compound & case & functional & Si-O Wiberg bond order (bond to the leaving group) & IAO charge on the central Si atom [e] & intrinsic atomic orbital (IAO) charge of the departing oxygen [e] \\
\hline
third transition state in the aqueous cleavage of the Si-O bond of Si(OH)3-OH by water (helped by H2SO4) & 3 further explicit waters, etchant at 1 mol/L, its parts already together, associative path; at this point: Si-O breaks & ωB97M-V/SMD//B3LYP-D4 & 0.22 & 1.91 & -0.74 \\